First-principles data

rhombohedral antimony (+0.75% equibiaxial strain in (11$\bar{2}$0)) was studied in DFT-PBEsol, where its mean in-plane stress, positive in tension equals 0.621 GPa.

monoclinic Ge$_3$Si$_3$N$_8$ in Pm, no. 6 (+2% equibiaxial strain in (100)) was studied in DFT-PBE, where its mean in-plane stress, positive in tension equals 6.994 GPa.

tetragonal PdPtCo$_2$ in P4mm, no. 99 (-2.4% equibiaxial strain in (110)) was studied in EAM (force field), where its mean in-plane stress, positive in tension equals -5.344 GPa.

Within DFT-PBE, tetragonal Cu$_2$SrO$_2$ in I4$_1$/amd, no. 141 (+3% biaxial strain parallel to (001), zero out-of-plane strain) is found to have a mean in-plane stress, positive in tension of 3.415 GPa.

HfTi3O8 in C2/m (+2% biaxial strain in the (100) plane) was studied in DFT-PBEsol, where its mean in-plane stress, positive in tension equals 6.550 GPa.

Within DFT-PBEsol, rhombohedral BiCoO$_3$ (bismuth cobaltite) in R3c, no. 161 (+2% biaxial strain parallel to (0001), zero out-of-plane strain) is found to have a mean in-plane stress, positive in tension of 8.179 GPa.

Within DFT-PBEsol, orthorhombic FeGe$_2$ (iron digermanide) in Fmmm, no. 69 (+2% biaxial strain parallel to (110), zero out-of-plane strain) is found to have a mean in-plane stress, positive in tension of 6.605 GPa.

trigonal Sn$_5$SiGe$_6$ in P31m, no. 157 (+2% equibiaxial strain in (0001)) was studied in DFT-r2SCAN, where its mean in-plane stress, positive in tension equals 2.504 GPa.

tetragonal MoW$_3$O$_{12}$ in P4mm, no. 99 (+2% equibiaxial strain in (001)) was studied in DFT-PBEsol, where its mean in-plane stress, positive in tension equals 9.053 GPa.

Within DFT-PBE, tetragonal ZrHfGe$_2$O$_8$ in I$\bar{4}$, no. 82 (+2% biaxial strain parallel to (001), zero out-of-plane strain) is found to have a mean in-plane stress, positive in tension of 9.975 GPa.

Within DFT (LDA), monoclinic AlGa$_3$As$_4$ in Cm, no. 8 (-3% equibiaxial strain in (010)) is found to have a mean in-plane stress, positive in tension of -4.757 GPa.

Within DFT-PBE, Ge2STe in Pm (+0.8% biaxial strain in the (100) plane) is found to have a mean in-plane stress, positive in tension of 0.399 GPa.

Within DFT-PBE, orthorhombic Cu$_2$SrO$_3$ in Cmmm, no. 65 (-3% biaxial strain parallel to (001), zero out-of-plane strain) (remark: doubtful) is found to have a mean in-plane stress, positive in tension of -14.32 GPa.

monoclinic PdPtSe$_4$ in P2$_1$/c, no. 14 (+2% equibiaxial strain in (001)) was studied in rev-vdW-DF2, where its mean in-plane stress, positive in tension equals 1.498 GPa.

Within DFT-PBE, cubic Ga$_8$P$_7$As in F$\bar{4}$3m, no. 216 (+1.5% equibiaxial strain in (111)) (remark: doubtful) is found to have a mean in-plane stress, positive in tension of 2.591 GPa.

monoclinic AlCu$_2$Ni in P2/m, no. 10 (-1% equibiaxial strain in (001)) was studied in DFT-PBE (remark: doubtful), where its mean in-plane stress, positive in tension equals -3.146 GPa.

trigonal Ga$_2$InSc$_3$N$_6$ in P3m1, no. 156 (-2.4% equibiaxial strain in (0001)) was studied in DFT-PBEsol, where its mean in-plane stress, positive in tension equals -12.82 GPa.

rhombohedral NbTaK$_2$O$_6$ in R3m, no. 160 (-4.5% biaxial strain parallel to (11$\bar{2}$0), zero out-of-plane strain) was studied in DFT-r2SCAN, where its mean in-plane stress, positive in tension equals -25.08 GPa.

CuNi4GaSe8 in F-43m (-0.75% biaxial strain in the (110) plane) was studied in DFT-PBEsol (remark: doubtful), where its mean in-plane stress, positive in tension equals -1.077 GPa.

trigonal HgSiN$_2$ in P3m1, no. 156 (+2.4% biaxial strain parallel to (11$\bar{2}$0), zero out-of-plane strain) was studied in DFT-PBE, where its mean in-plane stress, positive in tension equals 7.088 GPa.

NaPb3 in P4/mmm (-1.5% biaxial strain in the (110) plane) was studied in DFT-PBEsol, where its mean in-plane stress, positive in tension equals -0.560 GPa.

Within DFT-PBEsol, orthorhombic AgCuS (silver copper sulfide) in Cmcm, no. 63 (+0.75% equibiaxial strain in (100)) (remark: doubtful) is found to have a mean in-plane stress, positive in tension of 0.342 GPa.

Within DFT-PBE, orthorhombic AlIn$_2$AsSb$_2$ in Imm2, no. 44 (-3% equibiaxial strain in (001)) is found to have a mean in-plane stress, positive in tension of -2.189 GPa.

BaSrHf2O6 in P4/mmm (+3% biaxial strain in the (001) plane, other dimensions held) was studied in DFT-r2SCAN, where its mean in-plane stress, positive in tension equals 11.23 GPa.